## wurtzite Al₀.₆₇Sc₀.₃₃N(0001) thin-film capacitor with its top and bottom Pt(111) electrodes shorted together, 8 cation planes thick, ordered alloy with zigzag chains of the rarer cation, fcc Pt strained to fit the film, abrupt single-domain model, with 1/3 N added for each outermost cation at its top interface, polarized toward the top interface
spin-polarized r²SCAN+rVV10 on geometries relaxed without spin results
remark: not checked against measurements; includes any change in the interface's reconstruction
energy change from the stoichiometric interface (relative to N2 at 0 K, uncorrected): 0.13 eV per N added